WC predicts that a neutral Ga antisite on the Sb site (next to 2 Ga and 2 In) in tetragonal In2GaAlSb4 [P-4m2, tetragonal] (32-atom cell) has a theoretical electronic gap between occupied and empty levels of 0.000 eV. revPBE predicts that a neutral B interstitial in AlBP2 [P-4m2] (32-atom cell) has a theoretical electronic gap between occupied and empty levels of 0.061 eV. r2SCAN meta-GGA predicts that Al substituting for Ga (site 1 of 8) in In2Ga8As5Sb5 [P1] (1 in 16) has a theoretical electronic gap between occupied and empty levels of 0.000 eV. DFT (PBE) predicts that orthorhombic Mg2Cd2S3Se [Cmmm, orthorhombic] (under -1% of biaxial strain in the (010) plane ({001} on the underlying tetragonal axes)) has a theoretical electronic gap between occupied and empty levels of 0.000 eV. DFT-LDA gives S-site Te (site 2 of 3) in a sheet of Ge2S3Se (1 in 18) a theoretical electronic gap between occupied and empty levels of 0.032 eV. HSE06 hybrid DFT predicts that monoclinic TaNbP2 [Pc, monoclinic] has a theoretical electronic gap between occupied and empty levels of 0.071 eV. HSE06 hybrid DFT gives Se-site Sb (site 2 of 4) in trigonal Cd3Hg3S2Se4 [P3m1, trigonal] (25% Sb) a theoretical electronic gap between occupied and empty levels of 0.000 eV. HSE03 gives Na14Mn2O9 [P-3] a theoretical electronic gap between occupied and empty levels of 1.508 eV and a largest atomic spin magnetic moment of 4.427 μB.